Computed values

CCCHCHCHCHCHO/Cu(111) by rev-vdW-DF2 => minimum adsorbate–surface C–Cu distance 1.92 angstrom, minimum adsorbate–surface O–Cu distance 2.15 angstrom, longest intra-adsorbate C-C bond length 1.45 angstrom, adsorbate C–O bond length 1.32 angstrom